Calculated properties

Within r²SCAN, Mn4Ni7Si6 (Im-3m) is found to have a density of 6.43 g/cm³, an energy above competing phases of 62 meV/atom, a cohesive energy of 4.78 eV/atom and a states at Fermi level of 0.31 per eV per atom.
InNbSe8W3 (P63/mmc) was studied in r²SCAN, where its density equals 7.04 g/cm³, its energy above competing phases equals 39 meV/atom and its cohesive energy equals 4.73 eV/atom.